Computed values

When a (102̄) slab of C₃H₅LiO₄ (P2₁/c, #14) (top layer half a plane of H, then LiO, from the bulk band edges) is calculated with r2SCAN+rVV10, the ionization energy is 6.53 eV.

We ran HSE06 on a (101̄10) slab of ScInS₂ (R3̄m, #166) (top layer S, then ScIn, from the bulk band edges) and found that its ionization energy is 4.60 eV.